Q: What does DFT (r2SCAN) give for ordered Ba₀.₅Ca₀.₅Ga in #62?
A: The wavelength (dip in reflectance) is 390 nm and the reflectance (dip in reflectance) is 36 %.